Computed values

At the LDA level, YScIn4N6 (space group C2/m, no. 12) (remark: doubtful: it includes the strain energy of another functional's geometry) shows a mixing energy relative to ScIn2N3 and YIn2N3 in the Immm structure of 2.907 meV atom⁻¹.